First-principles data

crystal; symmetry; functional; remark; result
trigonal Fe-Co-Pt compound Fe3Co2Pt; No. 164; DFT-r2SCAN; -; "elastic constant C13 139.1 GPa; elastic constant C33 334.8 GPa; elastic constant C44 51.01 GPa; largest single-site spin moment (m_max) 3.192 μ_B; Poisson's ratio (Voigt–Reuss–Hill average) 0.353; polycrystalline longitudinal sound velocity 5.144 km/s"
CsPbAs; R3m; DFT-PBEsol; doubtful: it relaxed to a cell whose proportions differ from the given one's by over 8%; "elastic constant C13 13.83 GPa; elastic constant C33 33.57 GPa; elastic constant C44 13.48 GPa; Poisson's ratio (Voigt–Reuss–Hill average) 0.265; polycrystalline longitudinal sound velocity 2.488 km/s; transverse sound velocity vt of the polycrystalline aggregate 1.408 km/s"
tetragonal Fe-Cu-Al compound FeCuAl; No. 129; DFT-PBEsol; -; "elastic constant C13 129.7 GPa; elastic constant C33 217.5 GPa; elastic constant C44 118.0 GPa; largest single-site spin moment (m_max) 1.947 μ_B; Poisson's ratio (Voigt–Reuss–Hill average) 0.297"
rhombohedral Nb-V-Sn compound Nb4VSn2; No. 166; DFT-PBEsol; -; "elastic constant C13 86.70 GPa; elastic constant C33 297.9 GPa; elastic constant C44 56.94 GPa; largest single-site spin moment (m_max) 0.841 μ_B; Poisson's ratio (Voigt–Reuss–Hill average) 0.313; polycrystalline longitudinal sound velocity 5.309 km/s"
tetragonal Hf-Nb-Mo compound HfNb2Mo; No. 123; DFT-PBEsol; -; "elastic constant C13 122.2 GPa; elastic constant C33 233.2 GPa; elastic constant C44 39.85 GPa; Poisson's ratio (Voigt–Reuss–Hill average) 0.361; polycrystalline longitudinal sound velocity 4.719 km/s; transverse sound velocity vt of the polycrystalline aggregate 2.203 km/s"
hexagonal Co-Cu compound Co3Cu; No. 187; DFT-PBEsol; -; "elastic constant C13 115.8 GPa; elastic constant C33 387.8 GPa; elastic constant C44 77.50 GPa; largest single-site spin moment (m_max) 1.618 μ_B; Poisson's ratio (Voigt–Reuss–Hill average) 0.312"
YAgSSe; R-3m; DFT-PBEsol; -; "elastic constant C13 54.24 GPa; elastic constant C33 98.56 GPa; elastic constant C44 26.07 GPa; Poisson's ratio (Voigt–Reuss–Hill average) 0.376; polycrystalline longitudinal sound velocity 4.103 km/s; transverse sound velocity vt of the polycrystalline aggregate 1.832 km/s"
RhCo3; P63/mmc; DFT-r2SCAN; -; "elastic constant C13 147.4 GPa; elastic constant C33 414.0 GPa; elastic constant C44 85.24 GPa; largest single-site spin moment (m_max) 2.005 μ_B; Poisson's ratio (Voigt–Reuss–Hill average) 0.332; polycrystalline longitudinal sound velocity 5.908 km/s"
tetragonal Sc-Mo-Mn compound Sc2MoMn; No. 99; DFT-PBEsol; -; "elastic constant C13 63.72 GPa; elastic constant C33 119.5 GPa; elastic constant C44 47.62 GPa; Poisson's ratio (Voigt–Reuss–Hill average) 0.284; polycrystalline longitudinal sound velocity 5.404 km/s; transverse sound velocity vt of the polycrystalline aggregate 2.968 km/s"
Fe2Co; P-3m1; DFT-r2SCAN; -; "elastic constant C13 109.1 GPa; elastic constant C33 353.7 GPa; elastic constant C44 91.32 GPa; largest single-site spin moment (m_max) 2.845 μ_B; Poisson's ratio (Voigt–Reuss–Hill average) 0.276; polycrystalline longitudinal sound velocity 6.331 km/s"
Fe6Pt3PdNi2; P4/mmm; DFT-r2SCAN; -; "elastic constant C13 161.4 GPa; elastic constant C33 287.9 GPa; elastic constant C44 100.7 GPa; largest single-site spin moment (m_max) 3.236 μ_B; Poisson's ratio (Voigt–Reuss–Hill average) 0.323"
tetragonal BaMnFeAs2 (barium manganese iron arsenide); No. 119; DFT-PBEsol; doubtful; "elastic constant C13 40.78 GPa; elastic constant C33 84.00 GPa; elastic constant C44 42.77 GPa; largest single-site spin moment (m_max) 2.742 μ_B; Poisson's ratio (Voigt–Reuss–Hill average) 0.215; polycrystalline longitudinal sound velocity 3.931 km/s"
tetragonal MgHg2Zn2Te5 (magnesium mercury zinc telluride); No. 119; DFT-PBEsol; -; "elastic constant C13 36.78 GPa; elastic constant C33 57.50 GPa; elastic constant C44 22.01 GPa; Poisson's ratio (Voigt–Reuss–Hill average) 0.333; polycrystalline longitudinal sound velocity 3.226 km/s; transverse sound velocity vt of the polycrystalline aggregate 1.614 km/s"
tetragonal Ru-Fe-Al compound RuFe2Al3; No. 123; DFT-PBEsol; -; "elastic constant C13 155.2 GPa; elastic constant C33 297.9 GPa; elastic constant C44 141.2 GPa; largest single-site spin moment (m_max) 0.834 μ_B; Poisson's ratio (Voigt–Reuss–Hill average) 0.261; polycrystalline longitudinal sound velocity 7.084 km/s"
tetragonal Ta-Mn-Ni compound TaMn3Ni12; No. 123; DFT-PBEsol; -; "elastic constant C13 165.5 GPa; elastic constant C33 300.5 GPa; elastic constant C44 145.3 GPa; largest single-site spin moment (m_max) 3.242 μ_B; Poisson's ratio (Voigt–Reuss–Hill average) 0.283"
rhombohedral YInSe3 (yttrium indium selenide); No. 161; DFT-PBEsol; -; "elastic constant C13 47.44 GPa; elastic constant C33 75.59 GPa; elastic constant C44 13.56 GPa; Poisson's ratio (Voigt–Reuss–Hill average) 0.387; polycrystalline longitudinal sound velocity 3.895 km/s; transverse sound velocity vt of the polycrystalline aggregate 1.672 km/s"